## ordered In0.8Ga0.2P [Imm2]
PET-OMat-S (machine-learned potential) results
K0: 61 GPa

## AlYLiSi2 [Imm2]
PET-OMat-S (machine-learned potential) results
K0: 66 GPa

## B2Nb2S7O [Cm]
MACE-MPA-0 (machine-learned potential) results
K0: 69 GPa

## Cs2SrPbF6 [Fm-3m]
DFT-PBE results
K0: 39 GPa